Computed values

| Crystal | Method | Partial charge on the product's tantalum atom (Hirshfeld scheme) [e] | Partial charge on the product's silicon atom (Hirshfeld scheme) [e] |
|---|---|---|---|
| insertion channel of the gas-phase SiHCl + Ta(CH3)3Cl2 reaction leading to Ta(SiHCl2)(CH3)3Cl | ωB97X-D3(BJ) | 0.58 | 0.20 |